Within HSE06 on r²SCAN geometries, an O atom (bonded to 1 In, 1 Ga and 2 Zn at 1.87 to 2.24 Å) in InGaZnO4 quenched into the amorphous state at 3 K ps⁻¹ (quenched structure 3, no defects) (remark: such values missed their lab check; a learned potential made the glass) is found to have a ¹⁷O quadrupolar coupling constant C_Q of -3.63 MHz.